{"formula": "α-cristobalite SiO2(101) with a single-silanol surface concentration of 4.9 × 10¹⁴ cm⁻²", "case": "reaction O-SiHCl2* + H → O-SiHCl* + HCl (ligand's removal by a hydrogen atom; following O-H* + SiHCl3 → O-SiHCl2* + HCl; the grafted Si is bonded to one O of the surface), 1.63 nm² supercell", "xc": "HSE06-D3(BJ)//r2SCAN+rVV10 with a ωB97M-V cluster correction", "remark": "not checked against measurements", "energy barrier relative to the adsorbed reactants [eV]": 0.94, "energy of the activated complex with the isolated reactants taken as zero [eV]": 0.94, "activation barrier for the reverse reaction, starting from the adsorbed products [eV]": 0.86, "overall energy barrier including desorption (largest rise from any state to a subsequent one) [eV]": 0.94}
{"formula": "otherwise unpassivated Si(001)-(2×1)", "case": "reaction H* + H* → H2(g) (recombinative desorption) at the two atoms of one dimer (Si-H and Si-H), 2.36 nm² surface cell", "xc": "r2SCAN+rVV10", "remark": "this method missed its lab check on barriers", "E_act [eV]": 2.47, "E_a,rev (from adsorbed products) [eV]": 0.44}